First-principles data

Task: estimate the r2SCAN+D4 result for C₆FI₂N₃O₆ (C2) (at 0.5 GPa).
Answer: hole effective mass (harmonic mean over directions) 4.388 mₑ

Q: What does rVV10 give for C₁₄H₁₂Ag₂F₆N₄O₄ (P1̄) (remark: doubtful)?
A: The hole effective mass (harmonic mean over directions) is 2.826 mₑ.

Q: What does PBEsol give for MgCd₆ZnS₈ (P4̄2m) (at 2 GPa)?
A: The hole effective mass (harmonic mean over directions) is 0.361 mₑ.

Q: What does r2SCAN+rVV10 give for Li₂Ba₇Sn₂P₁₂O₄₀ (P1̄)?
A: The hole effective mass (harmonic mean over directions) is 4.337 mₑ.

Q: What does PBEsol give for ordered MgS₀.₂Te₀.₈ (Imm2)?
A: The hole effective mass (harmonic mean over directions) is 0.590 mₑ, the Voigt–Reuss–Hill shear modulus is 12.72 GPa, the isotropic Young's modulus in the Voigt–Reuss–Hill (VRH) scheme is 34.44 GPa, the Hill-averaged Poisson ratio is 0.354 and the polycrystalline longitudinal elastic wave velocity v_l is 3.970 km s⁻¹.

Q: What does TASK give for Ag₂TeI₆ (R3̄) (remark: doubtful)?
A: The hole effective mass (harmonic mean over directions) is 0.983 mₑ.

Task: estimate the r2SCAN+rVV10 result for MgLa₂ZrO₆ (R3̄) (+0.5% biaxial strain in the (0001) plane).
Answer: hole effective mass (harmonic mean over directions) 1.131 mₑ, strain-induced change in total energy 0.615 meV atom⁻¹ and ⟨σ_∥⟩ (tension positive) 1.821 GPa

Q: What does PBEsol give for ordered Sc₀.₆₂₅Ga₀.₃₇₅N (C222)?
A: The hole effective mass (harmonic mean over directions) is 0.459 mₑ and the median optical excitation energy is 5.079 eV.

Q: What does r²SCAN give for ScLaSe3 (P21/m)?
A: The hole effective mass (harmonic mean over directions) is 0.433 mₑ, the Voigt–Reuss–Hill shear modulus is 22.69 GPa, the isotropic Young's modulus in the Voigt–Reuss–Hill (VRH) scheme is 58.97 GPa, the Hill-averaged Poisson ratio is 0.300 and the polycrystalline longitudinal elastic wave velocity v_l is 3.947 km s⁻¹.

Task: estimate the r²SCAN result for sodium nickel fluoride (Pm3̄m) (remark: doubtful).
Answer: hole effective mass (harmonic mean over directions) 8.753 mₑ

Task: estimate the PBEsol result for NaAgC₂ (P4₂/mmc).
Answer: hole effective mass (harmonic mean over directions) 1.343 mₑ

Task: estimate the PBEsol result for Cd₇BeS₆Se₂ (P3m1).
Answer: hole effective mass (harmonic mean over directions) 0.385 mₑ

Q: What does rVV10 give for XeF2 (I4/mmm) (+1.5% uniaxial strain along [001], other dimensions held)?
A: The hole effective mass (harmonic mean over directions) is 1.441 mₑ, the strain-induced change in total energy is 0.763 meV atom⁻¹ and the uniaxial stress σ (positive in tension) is 0.772 GPa.

Task: estimate the HSE06+D3(BJ) result for C₇H₃ClN₂O₂ (P1̄) (at 3 GPa) (remark: doubtful).
Answer: hole effective mass (harmonic mean over directions) 2.960 mₑ

Q: What does LDA give for IrSF (P3m1)?
A: The hole effective mass (harmonic mean over directions) is 0.736 mₑ.

Q: What does r²SCAN give for TiSSe (I212121)?
A: The hole effective mass (harmonic mean over directions) is 0.998 mₑ.

Q: What does r2SCAN+rVV10+SOC give for Ga₂Te₂ClBr (Cm) (on the lattice of Al2Te2ClBr)?
A: The hole effective mass (harmonic mean over directions) is 0.438 mₑ.

Q: What does rSCAN give for lead hafnate (P4mm)?
A: The hole effective mass (harmonic mean over directions) is 0.583 mₑ.

Q: What does r²SCAN give for MgGaAlSe₃Te (P1) (remark: doubtful)?
A: The hole effective mass (harmonic mean over directions) is 0.493 mₑ.

Q: What does BEEF-vdW give for Rb3KCu2P2 (Pm) (remark: doubtful)?
A: The hole effective mass (harmonic mean over directions) is 2.089 mₑ.

Q: What does GLLB-SC give for Al₂TeS₄ (C2/m) (+4.5% shear strain between [010] and [100])?
A: The hole effective mass (harmonic mean over directions) is 1.131 mₑ.

Task: estimate the r²SCAN result for C₃H₆N₆O₅ (P2₁/c) (at 6 GPa).
Answer: hole effective mass (harmonic mean over directions) 5.098 mₑ

Q: What does PBEsol give for cesium hexafluorobromate (R3̄m) (+1.5% uniaxial strain along [0001]) (remark: doubtful)?
A: The hole effective mass (harmonic mean over directions) is 6.207 mₑ.

Task: estimate the BLYP+D3(BJ) result for CdZnTe2 (Pna21) (-3.6% uniaxial strain along [001]).
Answer: hole effective mass (harmonic mean over directions) 0.178 mₑ

Q: What does PBEsol give for GdSbO₄ (I4₁/a) (remark: doubtful)?
A: The hole effective mass (harmonic mean over directions) is 3.331 mₑ.

Q: What does r²SCAN give for M'-lutetium tantalate (P2/c) (-1.5% biaxial strain in the (010) plane)?
A: The hole effective mass (harmonic mean over directions) is 2.218 mₑ, the median optical excitation energy is 9.391 eV, the strain-induced change in total energy is 7.284 meV atom⁻¹ and the ⟨σ_∥⟩ (tension positive) is -5.966 GPa.

Q: What does optB88-vdW give for KMgIrCl₆ (P312)?
A: The hole effective mass (harmonic mean over directions) is 3.004 mₑ.

Q: What does PBEsol+D3(BJ) give for CO2 (P42/mnm) (at 0.5 GPa) (remark: doubtful)?
A: The hole effective mass (harmonic mean over directions) is 3.102 mₑ.

Q: What does TASK give for Sr₂SnGeP₄ (I4̄)?
A: The hole effective mass (harmonic mean over directions) is 0.440 mₑ.

Task: estimate the HISS result for CsTlIn₂ICl₃ (Cm) (remark: doubtful).
Answer: hole effective mass (harmonic mean over directions) 1.129 mₑ

Q: What does r²SCAN give for YTaN₂O (Pmc2₁) (at 20 GPa)?
A: The hole effective mass (harmonic mean over directions) is 0.651 mₑ.

Q: What does SG4 give for BaSr₃Hf₄O₁₂ (Amm2) (remark: doubtful)?
A: The hole effective mass (harmonic mean over directions) is 1.987 mₑ.